Calculated properties

compound  system  method  remark  E_f^eff at 300 °C (relative to stoichiometric bulk) [eV]
the W adatom on Si/W-terminated C11b WSi2(110)  ideal cut  r²SCAN  not checked against measurements; its lowest form is W on Si's site plus Si adatom; uses lower magnetic states in which it wasn't relaxed; this ideal face wouldn't be stable in equilibrium; may not be converged with the cell's size  1.88